First-principles data

According to DFT (PBEsol), rhombohedral SrCaBr2 in R-3m (remark: without LO-TO splitting) has a top zone-centre optical mode of 161 cm-1.
According to r²SCAN+D4, trigonal SrP2O6 in P-31m (remark: without LO-TO splitting) has a top zone-centre optical mode of 921 cm-1.
According to PET-OMAD-S (machine-learned potential), Ti2V3C4 in C2/m (remark: without LO-TO splitting) has a top zone-centre optical mode of 736 cm-1.
At the HSE06+D3(BJ) level, trigonal Ga5Al3TeSe7 in P3m1 (-0.75% isotropic strain within the (0001) plane) (remark: without LO-TO splitting) shows a top zone-centre optical mode of 476 cm-1.